{"formula": "TiCoSi", "sg": "Pnma", "xc": "r2SCAN", "density [g/cm³]": 5.80, "formation energy ΔEcp relative to the most competing phases [meV per atom]": -40, "E_coh [eV per atom]": 5.46, "DOS at the Fermi level [per eV per atom]": 0.45}
{"formula": "intermetallic Au4In3Sn5", "sg": "P-4m2", "xc": "r2SCAN", "density [g/cm³]": 9.68, "formation energy ΔEcp relative to the most competing phases [meV per atom]": 27, "E_coh [eV per atom]": 3.25, "DOS at the Fermi level [per eV per atom]": 0.32}
{"formula": "sodium barium lanthanum telluride (NaBa2LaTe4)", "sg": "I-42d", "case": "spin polarization neglected", "xc": "r²SCAN+rVV10", "density [g/cm³]": 5.36, "E_coh [eV per atom]": 4.17}
{"formula": "potassium strontium bismuth selenide (K3Sr2Bi3Se8)", "sg": "R-3m", "xc": "r²SCAN+rVV10", "density [g/cm³]": 5.37, "formation energy ΔEcp relative to the most competing phases [meV per atom]": 6, "E_coh [eV per atom]": 3.53}